Compound, Symmetry, Theory, Remark, Result
K₂Mn₇Fe₄O₂₀(OH)₂, P1, r²SCAN+U, -, energy above competing phases 35 meV/atom
CuAlCrO4, C2/c, r²SCAN+U, -, energy above competing phases 22 meV/atom
In₂GaTe₄Br, C2, r²SCAN+rVV10, -, energy above competing phases 55 meV/atom
Fe₂V₂O₇, Fdd2, r²SCAN+U, -, energy above competing phases 39 meV/atom
CeCu₂O₄, I4₁/a, r²SCAN+U, -, energy above competing phases 61 meV/atom
LuCuO₃, P6₁22, r²SCAN+U, -, energy above competing phases 81 meV/atom
Ag₂Be₂SnS₅, P2₁, r²SCAN+rVV10, -, energy above competing phases 65 meV/atom; cohesive energy 3.93 eV/atom
Bi₂SbTe₅, P-3m1, r²SCAN+rVV10, -, energy above competing phases 6 meV/atom; cohesive energy 2.75 eV/atom
Li₂Fe₂Os₂O₉, P-3c1, DFT (r2SCAN), with spin-orbit coupling, energy above competing phases 33 meV/atom
K5Ba4Ru2Nb8O30, P4/m, DFT (r2SCAN), -, energy above competing phases 27 meV/atom; states at Fermi level 0.11 per eV per atom
LaGaO₂, P2₁, DFT (r2SCAN), -, energy above competing phases 64 meV/atom; states at Fermi level 0.07 per eV per atom
Y₅AsP₃, Cm, hybrid DFT (HSE06), -, energy above competing phases 10 meV/atom
Fe₃CuAl₄, I4/mmm, DFT (r2SCAN), -, energy above competing phases 14 meV/atom; states at Fermi level 0.49 per eV per atom
CaYNiFeO₆, Pc, r²SCAN+U, -, energy above competing phases 4 meV/atom
BiUO₄, R-3m, hybrid DFT (HSE06), with spin-orbit coupling, energy above competing phases 49 meV/atom
RbLi(NO₃)₂, P2₁2₁2₁, DFT (r2SCAN), -, energy above competing phases 11 meV/atom
Tl3In2O5(OH)5, Pmn21, r²SCAN+rVV10, -, energy above competing phases 7 meV/atom
Sc₂RhIr₁₁Sn₂B₂, P4mm, DFT (r2SCAN), -, energy above competing phases 16 meV/atom; states at Fermi level 0.37 per eV per atom
V₂GaSn, Cmmm, DFT (r2SCAN), -, energy above competing phases 112 meV/atom; cohesive energy 3.96 eV/atom; states at Fermi level 0.71 per eV per atom
Ho₂CrO₅, Pnma, r²SCAN+U, -, energy above competing phases 22 meV/atom
Mn2IrAl, I-4m2, DFT (r2SCAN), -, energy above competing phases -29 meV/atom
Ti₉PbSi₂C₆, R3m, DFT (r2SCAN), -, energy above competing phases 16 meV/atom; states at Fermi level 0.33 per eV per atom
LiNbFe₂P₂, Pmma, DFT (r2SCAN), -, energy above competing phases 50 meV/atom; states at Fermi level 0.41 per eV per atom
NiUO4, I41md, r²SCAN+U, -, energy above competing phases 27 meV/atom
GaTi3O6, C2/m, r²SCAN+U, -, energy above competing phases 37 meV/atom; states at Fermi level 0.07 per eV per atom
VB₂O₄, P2₁, r²SCAN+U, -, energy above competing phases 65 meV/atom
LaSi3As5, P21, r²SCAN+rVV10, -, energy above competing phases 52 meV/atom
MgTiWO₆, P3, DFT (r2SCAN), -, energy above competing phases 98 meV/atom
ZnAl2SiO6, Cmcm, DFT (r2SCAN), -, energy above competing phases 42 meV/atom; cohesive energy 5.93 eV/atom
KNiO₂, I-42d, DFT (r2SCAN), -, energy above competing phases 87 meV/atom
Cs₆GaBi₃, P2₁/m, r²SCAN+rVV10, -, energy above competing phases -40 meV/atom
ReFe₄, Fmmm, DFT (r2SCAN), -, energy above competing phases 36 meV/atom